## Cu1 P1 Y1 in P-6m2, no. 187
HSE results
remark: doubtful: it includes the strain energy of another functional's geometry
formation energy per atom: -1.1 eV per atom

## TiSiSb in P4/nmm, (100) surface, 7.2 Å film
r²SCAN results
calculated energy gap: 0.0 eV

## InGa2Bi3 in P2/m
r²SCAN results
cell parameter a: 3.505 Å
b: 4.576 Å
unit-cell parameter c: 3.419 Å
ρ_calc: 8.898 g/cm^3
mean NN distance: 3.201 Å
average bond length from In to its 12 closest atoms: 3.411 Å

## ordered Mg0.2Zn0.8S0.8Te0.2 in R3m, no. 160, substitutional antimony impurity at the sulfur site (Sb_S) (site 3 of 4), 1 in 16
r²SCAN results
calculated widest gap in the density of states around E_F: 1.191 eV
calculated HOMO-LUMO energy gap ΔE_HL: 0.000 eV

## C2 F1 K1 O6 Pb2 in P63/mmc, no. 194
TASK results
direction-averaged hole mass m_h (harmonic mean): 3.366 m₀

## Ni2 Si1 Sr1(100) in Pmmn, no. 59, 4.0 Å film
r2SCAN+rVV10 results
surface energy: 1.5 J m-2

## Sc2MnGe2 in P4/mbm
GGA-PBEsol results
remark: not the ground state
bulk modulus: 97 GPa

## Cu1 Hf1 In1 Pd1 in F-43m, no. 216
HSE results
remark: doubtful: it includes the strain energy of another functional's geometry
formation energy per atom: -0.6 eV per atom

## KAsF6 in C2/m, (010) surface, 7.7 Å film
DFT-LDA results
remark: doubtful: it includes the strain energy of another functional's geometry
surface energy: 0.1 J m-2

## Si1 Sn1 Te3 in C2/m, no. 12
DFT-LDA results
atomic volume: 32 A^3/atom

## Ge3 Ni1 Sr1(100) in I4mm, no. 107, 6.5 Å film
PET-OMat-S (machine-learned potential) results
surface energy: 0.7 J m-2

## As1 In2 S2 Sb1 Sn2 in Pm, no. 6
GGA-PBEsol results
atomic volume: 28 A^3/atom